An In atom (neighbours O at 2.03, 2.09, 2.12, 2.24 and 2.26 Å; nearest metal Zn at 3.01 Å; 3.2 Å from the defect) at interstitial H (charge 0; as H on metal; nearest metals Zn at 1.8 Å, Zn at 2.0 Å, In at 2.3 Å, In at 3.0 Å and Zn at 3.1 Å) in amorphous In-Zn-O with In:Zn = 1:3 was studied in LAK on r²SCAN geometries (remark: a learned potential made the glass; the structure isn't a minimum in HSE06; the isotropic part lacks core polarization; this form is never the stable one in HSE06), where its isotropic hyperfine parameter a for In-115 equals -53.2 MHz, its smallest-magnitude principal value of the ¹¹⁵In hyperfine tensor equals -52.9 MHz, its middle eigenvalue of the In-115 hyperfine matrix (ordered by magnitude) equals -53.0 MHz and its ¹¹⁵In hyperfine coupling tensor principal component (largest in magnitude) equals -53.7 MHz.

Within HSE06-D3(BJ)//r²SCAN+rVV10, the reaction P(SiH3)3(g) → P(SiH3)2* + SiH3* (dissociative adsorption) at two bonded surface atoms (bare Si and bare Si) on otherwise H-covered Si(110) (1.25 nm² cell) (remark: not checked against measurements) is found to have a reactant adsorption energy (negative if bound) of -1.54 eV and an E(product) − E(separated reactants) of -2.51 eV.

Within HSE06 on r²SCAN geometries, an O atom (bonded to 1 In, 1 Ga and 1 Zn; 3.23 Å from the defect) at interstitial H (charge -1; as H on metal; nearest metals Ga at 1.6 Å, Ga at 2.4 Å, Zn at 2.4 Å, Zn at 2.9 Å and In at 3.2 Å) in a-In–Ga–Zn–O with cation ratio In:Ga:Zn = 5:1:6 (remark: such values missed their lab check; a learned potential made the glass; usually not the lowest form at this charge) is found to have a C_Q(¹⁷O) of 5.29 MHz.

The reaction Si-O + HF → Si-F + H-O of one molecule with one Si-O bond in densified SiO2 glass (for cleavage of one 1.65 Å bond selected for a low transition-state energy, where the attacked Si has 4 O neighbors and the departing O has 2 Si neighbors, with an Si–O–Si angle of 123°) was studied in r²SCAN on r²SCAN+rVV10 geometries (remark: not checked against measurements; the glass is a bond-switching model), where its energy of the pre-reaction complex relative to the gas-phase molecule and the bare glass equals -0.16 eV.

Within LAK on r²SCAN geometries, an O atom (bonded to 1 In, 1 Ga and 2 Zn at 1.86 to 2.25 Å) in a-In–Ga–Zn–O with cation ratio In:Ga:Zn = 1:3:2 (quenched sample no. 7, free of defects) (remark: such values missed their lab check; a learned potential made the glass) is found to have a C_Q(¹⁷O) of 3.21 MHz.

the gas-phase ion-pair dissociation e⁻ + ZrF(OH)3 → Zr(OH)3⁺ + F⁻ + e⁻ was studied in B2GP-PLYP-D3(BJ)//ωB97X-D3(BJ) (remark: not checked against measurements), where its 0 K thermochemical limit for the reaction equals 9.68 eV.

Within BEEF-vdW on rev-vdW-DF2 geometries, an ordered monolayer of the carboxylic acid C5H10O2 (R-COOH → RCOO* + H*, R = butyl, H* on a surface anion) on bare monoclinic HfO2(-111) (2.29 molecules per nm², 1 per cell) (remark: not checked against measurements) is found to have an energy of reaction per attached molecule starting from the unfunctionalised substrate and the gas (negative if downhill) of -2.43 eV.

Within DD-r²SCAN, the nitrogen-nitrogen pair (N_O–N_O) in InGaZnO4 [P2/m] (ordered cation distribution, stable (not metastable) configuration for each charge state) (remark: the supercell may bias an open shell's anisotropy; not checked against measurements) is found to have a dE_f/dε_∥ ((001) biaxial strain, tension positive, charge state +1, E_F = E_VBM) of 117 meV/% and a strain derivative of the defect formation energy under uniaxial tension along [100], charge state +1, Fermi level at the VBM of -28 meV/%.